## VW$_2$NbC$_4$ (space group Pmm2, #25), external pressure of 5 GPa
r2SCAN meta-GGA results
unit cell dimension a: 2.915 Å
b lattice parameter: 5.593 Å
c lattice constant: 5.061 Å
theoretical density: 11.26 g/cm³
mean distance to the closest neighbouring atom: 2.160 Å
avg. NN distance at the V site (6 neighbors): 2.164 Å